First-principles data

According to rev-vdW-DF2, the sublimation Mg2(C8H11N2)2(tBu)2(s) → Mg2(C8H11N2)2(tBu)2(g) (C8H11N2 has SMILES CC(C)N=Cc1ccc[n-]1) (molecular solid, space group: P-1, formula units per primitive cell: 1) (remark: this method missed its lab check on differences between like compounds; this functional's sublimation energies depend on the pseudopotentials) has a ΔE_sub (static, no vibrations) of 165.0 kJ/mol, a molar sublimation enthalpy Δ_subH_m(298 K) of 160.5 kJ/mol, a cohesive energy of the crystal relative to unrelaxed molecules of 169.6 kJ/mol and an energy change upon gas-phase geometry optimization of a molecule extracted from the crystal of -4.7 kJ/mol.

According to RPBE on r2SCAN geometries, vacancy-mediated calcium diffusion in CuAl2 (copper dialuminide) (space group I4/mcm) (Al-site substitutional–vacancy pair, vacancy also on the Al site) (remark: not checked against measurements) has a solute–vacancy binding energy (positive = attractive) of 1.37 eV.

According to r2SCAN+rVV10, a C atom (bonded to H and 2 C; one of 5 alike) of intact adsorbed aniline on hydroxylated (001) surface of monoclinic HfO2 with 7.6 bridging OH groups per nm² (adsorbed at an areal density of 0.95/nm²) has a bond distance R(C–H) of 1.08 angstrom, a r(C-C) of 1.39 angstrom and a vertical distance above the highest heavy atom of the adsorbate-free surface of 2.7 angstrom.

At the optB88-vdW//rev-vdW-DF2 level, the reaction AlH2(Cp)* → AlH(Cp)* + H* on Al-terminated D023-ZrAl3(110) (remark: the same calculation in rev-vdW-DF2 missed its lab check) shows a barrier height from the adsorbed reactant to the transition state of 0.40 eV and an E_a,app (from the gas-phase reactant) of -2.01 eV.

According to TASK, H_i near the SiO2/Si-strained Si0.75Ge0.25(001) interface (z = 0.6 Å into a-SiO2 (z = 0 at interface 1), nearest bonded atoms 1 Si at q = +1 and 1 Si at q = -1) (remark: one site in one model; shallow levels aren't counted; includes a wider rearrangement of the stack; its rebonding leaves an atom further out short of a bond) has an equilibrium trap charge state with the Fermi level at E_v of Si0.75Ge0.25 of 1 e and a most stable defect charge when the Fermi energy is at the bottom of the Si0.75Ge0.25 conduction band of 0.00 e.

According to HSE06 hybrid DFT, a rhodium-for-aluminum substitution (RhAl) in alpha-aluminum(III) oxide (space group R-3c) (charge -1, spin 1/2, about C1 symmetry, nucleus: Al with 6 O at 1.82 to 2.03 Å, 2.76 Å from the atom with the most spin) (remark: the isotropic part lacks core polarization) has a ²⁷Al isotropic hyperfine coupling constant of -4.55 MHz and a b(²⁷Al) = (A_∥ − A_iso)/2 of 0.73 MHz.

At the r2SCAN+rVV10 level, the etch step (*Ge)3GeH + F2(g) → (*Ge)2GeHF + *GeF (F2 breaking the Ge-Ge back bond) on Ge(111) surface with each topmost Ge atom bonded to one H atom (simulation cell of 1.25 nm²) (remark: not checked against measurements) shows a product energy relative to the separated reactants of -5.34 eV.

At the r2SCAN on HSE06 geometries level, a carbon-for-boron substitution adjacent to a carbon-for-nitrogen substitution (CB–CN) in h-boron nitride (at the measured lattice, charge +1, spin 1/2, about C2v symmetry, nucleus: N with 3 B at 1.43 to 1.46 Å, 4.28 Å from the atom with the most spin) shows a C_Q(¹⁴N) of 0.29 MHz and an integrated spin magnetization in the atom's Voronoi volume of 0.028 electrons.